Simulation summary

aqueous HF plus H3O⁺ etching step breaking the Si-O bond of Si(CH2Cl)(CH3)2-OSiH3 (silylated oxide or low-k film cluster model), 3 extra explicit H2O, [preassociated etchant] = 1 M, direct route, no adduct by LC-ωPBE-D3(BJ)/SMD//B3LYP-D4 (remark: this method missed its lab check; the change with temperature is unreliable) => log10 of the Eyring rate per bond in s⁻¹ (80 °C, 1 mol/L of preassociated etchant) -1.4
rutile GeO2 (No. 136), Al substitutional on Ge adjacent to an O vacancy defect (Al_Ge–Vac_O), charge 0, spin 1/2, about C2v symmetry, nucleus: O with 3 Ge at 1.88 to 1.90 Å, 1.9 Å from the atom with the most spin, mean of 4 alike by HSE06 (remark: this charge is never the stable one) => isotropic ¹⁷O hyperfine coupling a -48.5 MHz, axial ¹⁷O hyperfine coupling b (A∥ = a + 2b) -4.91 MHz, quadrupole coupling eQVzz/h of ¹⁷O 8.03 MHz, field-gradient asymmetry η 0.22, net spin on the atom (in its Voronoi cell) 0.039 electrons, net s spin on the atom (in its PAW sphere) 0.005 electrons
additional Cl atom in a-Ti37Al27C36, single cell, most stable site, neighbours Ti 2.46, 2.54, 2.57, 2.75, 2.95 Å by r2SCAN (remark: a most stable site has a host atom moved to another place, and a lower one may have been missed; a learned potential made the glass) => vibrational frequency of Cl in the fixed host (lowest of three modes) 213 cm⁻¹, vibrational frequency of Cl in the fixed host (middle of three modes) 231 cm⁻¹, vibrational frequency of Cl in the fixed host (highest of three modes) 259 cm⁻¹
reaction ZrF4* + SiI3* → ZrF3* + SiFI3* on Si-terminated ZrSi2(021) (axes c < a < b) by rev-vdW-DF2 (remark: this method missed its lab check; further bonds break past the saddle; the top lies below the separated reactants or products) => activation barrier from the separately adsorbed reactants 0.86 eV
clean Ir(111), O atom (in O3Ru; bonded to Ru, and to Ir of the surface; one of 2 alike) of the adsorbed product of the step RuO4 → RuO3* + O*, θ = 0.98 nm⁻² by PBEsol ΔSCF on r²SCAN+rVV10 geometries (remark: its lab check passed, but had no case like this; the product may have lower forms) => core-level O 1s binding energy (from the Fermi level, calibrated to one measured line) 530.00 eV
silicon–oxygen bond rupture by the combined action of HF and H3PO4 in water for the Si(CH3)2(OH)–OSi(OH)3 cluster representing a low-k organosilicate, associative route in 1 M pre-associated etchant with 3 extra explicit solvent waters, an alternative to the lowest-lying route located by ωB97M-V/C-PCM//B3LYP-D4 (remark: this method missed its lab check) => Gibbs energy barrier at 25 °C (largest rise from the reactants or any minimum reached first) 92.9 kJ/mol
a Ga dangling bond (backed by three N) with Ge in place of the Ga near the interface of HfO2 on GaN(0001), 0.7 Å into the GaN from interface 1, the Ga face, (0001), of GaN against HfO2 by HSE06 (remark: one site in one model) => net spin moment (charge state +2) 0.00 μB, length of the Ge atom's shortest bond, to N (charge state +2) 1.804 Å, intrinsic atomic orbital (IAO) charge of the Ge atom (charge state +2) 1.34 e
step H2* + Cl* → HCl* + H* on Si-terminated HfSi(210) with axes ordered b < c < a by rev-vdW-DF2 (remark: this method missed its lab check; freeing the products takes more than this barrier; a reactant or product has no intact minimum) => activation barrier from the separately adsorbed reactants 1.49 eV
acetylacetone (enol) adsorbed on diamond(111), with one H on each top C atom, adsorbed without dissociation, 1.14/nm² by r²SCAN+rVV10 => deformation energy of the surface 0.00 eV, deformation energy of the adsorbate 0.00 eV, interaction energy of the deformed adsorbate and surface -0.50 eV, nonlocal dispersion term of the adsorption energy -0.39 eV
the second transition state in the aqueous cleavage of the Si-Cl bond of Si(SiH3)3-Cl (a cluster model of silicon after a halogen's etch) by HF, 4 further explicit waters, etchant at 1 mol/L, associative path; at this point: Si-Cl breaks by ωB97M-V/SMD//B3LYP-D4 => Si-Cl Wiberg bond order (bond to the leaving group) 0.18, intrinsic atomic orbital charge on the central Si 0.46 e, intrinsic atomic orbital charge on the leaving Cl -0.73 e
gaseous InCl3(OMe2), name: trichloro(dimethyl ether)indium by G0W0@ωB97X-D3(BJ)//ωB97X-D3(BJ) (remark: not checked against measurements) => binding energy of occupied level 8 (counted from the highest, with levels of like energy grouped) 15.0 eV, binding energy of occupied level 9 (counted from the highest, with levels of like energy grouped) 15.1 eV, binding energy of occupied level 10 (counted from the highest, with levels of like energy grouped) 15.7 eV, binding energy of occupied level 11 (counted from the highest, with levels of like energy grouped) 17.8 eV, binding energy of occupied level 12 (counted from the highest, with levels of like energy grouped) 17.8 eV, binding energy of occupied level 13 (counted from the highest, with levels of like energy grouped) 18.2 eV
the reaction W(C6H6)2* → W(C6H6)* + C6H6* on Si-terminated tetragonal WSi2(112) by harmonic transition-state theory on r²SCAN+rVV10//rev-vdW-DF2 (remark: the same calculation in rev-vdW-DF2 missed its lab check on barriers; the path may rise further; the barrier may be far too high, as the path may not begin at the reactant's lowest pose; only an estimate, as no saddle converged) => log10 of the reaction probability per collision from the gas (300 °C) -10.4